DFT results

According to DFT-PBEsol, HgGaAsS (space group R3m) has an average volume per atom of 23.8 A^3/atom.

Experiment gives InBi (P4/nmm) a thermal conductivity of 0.011 W/(cm K). At the PET-OMat-S (machine-learned potential) level, zinc-blende indium bismuthide shows a Tr(κ_L)/3 at room temperature of 4.622 W m⁻¹ K⁻¹ and an isotopically pure lattice thermal conductivity κ_pure at room temperature, averaged over x, y and z of 4.625 W m⁻¹ K⁻¹.